Simulation summary

We ran PBEsol ΔSCF on r²SCAN geometries on the F$_{\mathrm{O}}$–S$_{\mathrm{O}}$ center in m-HfO$_2$ (charge -1, on the O site with 3 Hf at 2.04 to 2.14 Å, atom: S with 4 Hf at 2.36 to 2.68 Å, 5 O at 2.56 to 2.99 Å and 1 F at 2.65 Å, part of the defect) (remark: such values missed their lab check, which had only other elements) and found that its S 2p binding energy minus that of sulfur substituting for oxygen in charge state 0 is -0.16 eV.
When the band of the symmetric Si-C stretch of CH3 bonded to Si (mixed with the motion of the slab's own bonds; symmetric Si-O stretch of O bonded to two Si; one mode per cell) at the reacting site after the step O-H* + SiMe3(OEt) → O-SiMe2(OEt)* + CH4 on α-cristobalite SiO2(101) with 4.9 single silanols per nm² (1.6 nm² cell) is calculated with PBEsol (remark: not checked against measurements; the product may have lower forms; less sure, as it couples to atoms that were held; rough, from few k-points), the in-plane infrared intensity I$_x$ + I$_y$ per cell is 14 km/mol.